Simulation summary

compound, system, method, remark, barrier to jump into a neighbouring Ta vacancy [eV]
boron in place of an tantalum atom in amorphous TaC, avg. over sites, PBEsol on r2SCAN geometries, not checked against measurements; a learned potential made the glass; sites were chosen for an easy hop of the host's atom, 0.90
silicon in place of an tantalum atom in amorphous Ta40W35Si25, avg. over sites, PBEsol on r2SCAN geometries, not checked against measurements; a learned potential made the glass; only 2 sites gave a value; sites were chosen for an easy hop of the host's atom, 0.13
beryllium in place of an tantalum atom in amorphous Ta50N32O18, avg. over sites, PBEsol on r2SCAN geometries, not checked against measurements; a learned potential made the glass; some hops end in hardly any well; some hops don't start from their lowest state; sites were chosen for an easy hop of the host's atom, 0.67